Calculated properties

hybrid DFT (HSE06) predicts that Li2CaHfO4 in I-4m2, No. 119 has a theoretical band gap of 5.57 eV. DFT (r2SCAN) predicts that ScBe2P2 in P-3m1, No. 164 has a density of 2.94 g/cm³, an energy above competing phases of 42 meV/atom, a cohesive energy of 4.50 eV/atom and a states at Fermi level of 0.30 per eV per atom. DFT (r2SCAN) predicts that Li2CdSe2 in R3m, No. 160 has a net magnetic moment of 0.00 μB/atom. DFT (r2SCAN) gives Mo5SiB2 in I4/mcm, No. 140 a density of 8.74 g/cm³, an energy above competing phases of 3 meV/atom, a cohesive energy of 6.07 eV/atom and a states at Fermi level of 0.57 per eV per atom. When it is measured, the density is 8.8 g/cm³ (T2, tetragonal D8). DFT (r2SCAN) predicts that KCuThSe3 in Cmcm, No. 63 has a static dielectric constant of 11.9. DFT (r2SCAN) gives Li3Pb7 in P6_3mc, No. 186 a theoretical band gap of 0.00 eV. DFT (r2SCAN) gives MoO3 in P2_1, No. 4 an electronic permittivity of 5.41. As measured, MoO3 (Pnma) has an electronic permittivity of 5 (300 K, average over directions). r2SCAN+rVV10 predicts that Cs3In4Bi4 in I4/mmm, No. 139 has a volume of 39.9 Å³/atom.